Compound & System & Method & Remark & Binding energy (positive if bound) relative to interstitial F 6.6 Å into the In0.5Ga0.5As (Fermi level at the VBM of In0.5Ga0.5As) [eV] & Binding energy (positive if bound) relative to interstitial F 6.6 Å into the In0.5Ga0.5As (Fermi level at mid-gap of In0.5Ga0.5As) [eV] & Binding energy (positive if bound) relative to interstitial F 6.6 Å into the In0.5Ga0.5As (Fermi level at the CBM of In0.5Ga0.5As) [eV] \\
\hline
Ga dangling bond (backed by two As and one O) with added F near the interface of Al2O3 on cation-terminated In0.5Ga0.5As(001) & within In$_{0.5}$Ga$_{0.5}$As at 0.3 Å from interface 2, formed by Al$_2$O$_3$ and the lower In$_{0.5}$Ga$_{0.5}$As(001) surface ending in a cation plane & DFT (r2SCAN) & one site in one model; the site was built around H, so may be tight; a lower structure may be missing; the passivant also bonds to other atoms; not checked against measurements & 1.67 & 1.67 & 1.67 \\